DFT results

Fe-Pt-Ni compound FePtNi$_{14}$ (space group Amm2) by EAM (force field) (remark: without LO-TO splitting) → maximum zone-center phonon frequency (no LO-TO splitting) 312 cm-1
cadmium manganese sulfide CdMnS$_{2}$ (space group Cm), under biaxial strain of +0.5% in the (100) plane by GGA-PBEsol (remark: doubtful) → direction-averaged hole mass m$_{h}$ (harmonic mean) 0.658 m0
AmCl$_{3}$ (americium trichloride) (space group P6$_{3}$/m) by HSE → magnetization M 1.50 μB/atom
Mg-Sn compound Mg$_{4}$Sn$_{3}$ (space group Immm), at a pressure of 0.5 GPa by HSE → volume per atom 23.2 A^3/atom
Hf-Rh-Pb compound Hf$_{6}$RhPb$_{2}$ (space group P$\bar{6}$2m), -1% uniaxial strain parallel to [0001] by r²SCAN → lattice parameter a 8.035 angstrom, unit-cell parameter c 3.455 angstrom, mass density 13.65 g/cm3, average nearest-neighbour interatomic distance 2.852 angstrom, minimum first-shell distance around Hf 2.637 angstrom, longest Hf–neighbour distance in the first coordination sphere 3.455 angstrom
Li-Bi compound LiBi (space group P4/mmm) by SevenNet-l3i5 (machine-learned potential) → ΔH$_{f}$ -0.37 eV per atom
vanadium molybdenum selenide V$_{2}$MoSe$_{6}$ (space group P1), P1 ordered phase by HSE06+D3(BJ) → density of electronic states g(E) within roughly 0.4 eV on either side of the Fermi level 0.209 states/eV per atom
ordered CuInSi$_{0.5}$Ge$_{0.5}$Se$_{4}$ (space group C2) by r²SCAN → ΔH$_{f}$ -0.50 eV per atom
MoIr3 (space group P63/mmc) by HSE03 → calculated band gap E$_{g}$ 0.00 eV
CaLaPd2As2 (space group P-3m1), -0.75% biaxial strain in the (0001) plane by r²SCAN → volume per atom 21.7 A^3/atom
W-Cu-Pt-Pd compound W$_{2}$Cu$_{5}$Pt$_{7}$Pd$_{2}$ (space group I$\bar{4}$2m) by EAM (force field) → elastic stiffness coefficient c$_{44}$ 94.94 GPa, Poisson's ratio (Voigt–Reuss–Hill average) 0.386, v$_{L}$ (polycrystal) 4.154 km s⁻¹, v$_{t}$ (polycrystal) 1.793 km s⁻¹, Debye temperature derived from elastic moduli 249.8 K
Co-Fe-Al compound CoFeAl (space group I4mm) by GGA-PBEsol → ΔH$_{f}$ -0.29 eV per atom